Within r2SCAN, orthorhombic Al$_2$In$_2$Sb$_3$N (Cmm2, no. 35) is found to have a density of states within about 0.4 eV of the Fermi energy of 0.293 states/eV per atom and a mixing enthalpy with respect to P$\bar{4}$3m In$_4$Sb$_3$N and P$\bar{4}$3m Al$_4$Sb$_3$N of -15.64 meV/atom.
A V$_{Pt}$ (q = 0) center in cubic Pt$_3$Cd (Pm$\bar{3}$m, no. 221) (32-atom cell) was studied in r2SCAN, where its density of states within about 0.4 eV of the Fermi energy equals 0.782 states/eV per atom.
Within LDA, SnSi4C3Ge2 (Cm) is found to have a density of states within about 0.4 eV of the Fermi energy of 0.131 states/eV per atom.
A neutral H interstitial in HfTa3C4 (R-3m) (under +3% of biaxial strain in the (111) plane, 32-atom cell) was studied in PBE, where its density of states within about 0.4 eV of the Fermi energy equals 0.313 states/eV per atom.
A C$_{i}$ (q = 0) center in hexagonal Ge$_3$C (P6$_3$mc, no. 186) (32-atom cell) was studied in PBEsol, where its density of states within about 0.4 eV of the Fermi energy equals 0.235 states/eV per atom.
Within PBE, cubic CoTc$_3$ (Pm$\bar{3}$m, no. 221) is found to have a density of states within about 0.4 eV of the Fermi energy of 1.059 states/eV per atom, a VRH shear modulus G of 140.9 GPa, a Young's modulus (Voigt–Reuss–Hill average) of 364.2 GPa, a maximum phonon frequency at Γ (simulation cell) of 167.0 cm-1, a direction-averaged Drude plasma frequency of 7.507 eV and a (ρλ)_avg over directions of 5.320 10⁻¹⁶ Ω m².
A S$_{W}$ (q = 0) center in trigonal TaWS$_4$ (P$\bar{3}$m1, no. 164) (36-atom cell) was studied in LDA, where its density of states within about 0.4 eV of the Fermi energy equals 0.422 states/eV per atom.
monoclinic CoNi$_4$Cu (Cm, no. 8) was studied in PBE, where its density of states within about 0.4 eV of the Fermi energy equals 1.350 states/eV per atom, its electron spin polarization in an energy window around E$_F$ equals -68.70 %, its maximum spin magnetic moment on a single atom equals 1.765 μ_B and its mixing enthalpy with respect to Cm Co$_5$Cu and Cm Ni$_5$Cu equals -5.222 meV/atom.